Compound & Symmetry & System & Theory & Remark & Result \\
\hline
rutile TiO2 & - & F_{O}-F_{O}, charge +1, spin 1/2, about C1 symmetry, nucleus: O with 3 Ti at 1.90 to 2.03 Å, 2.03 Å from the atom with the most spin & DD-PBE0 on HSE06 geometries & this charge is never the stable one & isotropic hyperfine parameter a for ¹⁷O 4.91 MHz; A_dip(¹⁷O) (A∥ = A_iso + 2A_dip) -1.91 MHz; ¹⁷O quadrupolar coupling constant CQ 1.25 MHz; Voronoi spin population of the atom 0.011 electrons \\
wurtzite ZnO with 8.33% Be on the cation sublattice & - & biaxially strained (+3%) (0001) film, single Zn44Be4O48 SQS, coherent polarization reversal through the layered hexagonal phase & DFT (LDA) & the same calculation in r2SCAN+rVV10 missed its lab check; real films switch at far lower fields & homogeneous-switching coercive field from the path's steepest slope, forward 19.9 MV/cm; intrinsic coercive field from the maximum slope of the switching path, backward 19.7 MV/cm \\
α-quartz SiO2 & P3221 & Ga on Si's site next to interstitial Cu, charge 0, atom: O with 1 Si at 1.61 Å, 1 Ga at 1.87 Å and 1 Cu at 2.01 Å, 1.9 Å from the defect & HSE06 ΔSCF on r2SCAN geometries & such values missed their lab check & O 1s core-level binding energy shift from the defect-free crystal -0.75 eV \\
a-InGaO (In:Ga = 1:5) & - & O atom (neighbours Ga at 1.85 Å (which has 4 O), Ga at 1.92 Å (5 O), Ga at 1.94 Å (4 O)), sample 2, generated by quenching, no defect introduced, smeared by 1 eV, energy axis anchored to the peak position measured for ZnO & r2SCAN with a full core hole & not checked against measurements; a learned potential made the glass & O K-edge XAS peak cross-section (1st of 3 peaks) 1.58 Mb; σ_abs at O K-edge peak 2 of 3 0.53 Mb; σ_abs at the 3rd of 3 O K-edge peaks 0.53 Mb \\